According to r²SCAN, a neutral S-site vacancy (site 2 of 4) in a sheet of Hf3PtS8 (supercell of 36 atoms) has a thickness between the outermost atoms of 4.257 Å, a mean outward displacement of first-shell atoms from the defect site of 0.493 Å and a maximum displacement of a host atom from its unrelaxed position of 0.885 Å.

At the HSE level, Al substituting for Ge in a sheet of GeO (25% Al) shows a thickness between the outermost atoms of 2.210 Å, an avg. dopant–NN distance (3 neighbors) of 1.791 Å and a relative change in area per atom of 3.085 %.

At the r²SCAN level, a neutral In-site vacancy (next to 1 In and 3 Te) in a sheet of ordered InTe0.5Se0.5 (supercell of 36 atoms) shows a thickness between the outermost atoms of 5.574 Å, a mean outward displacement of first-shell atoms from the defect site of -0.765 Å and a maximum displacement of a host atom from its unrelaxed position of 1.100 Å.

At the r²SCAN level, a neutral F-site vacancy (next to 1 Ni) in a sheet of NiBi2F8 (supercell of 33 atoms) shows a thickness between the outermost atoms of 2.905 Å, a mean outward displacement of first-shell atoms from the defect site of -0.079 Å and a maximum displacement of a host atom from its unrelaxed position of 0.149 Å.